Simulation summary

Fe1 Mn5 Ni8 Pt2 in P-1, (001) biaxial strain, ε∥ = -3%, ε⊥ = 0
functional: HSEsol
net moment: 1.77 μB/atom

Al2 Fe1 Hf4 O1 in P-3m1
functional: DFT-r2SCAN
net moment: 0.18 μB/atom

VMnGaC in P-3m1
functional: DFT-PBEsol
net moment: 0.56 μB/atom

In1 Ni3 in Pm-3m
functional: rVV10
net moment: 0.18 μB/atom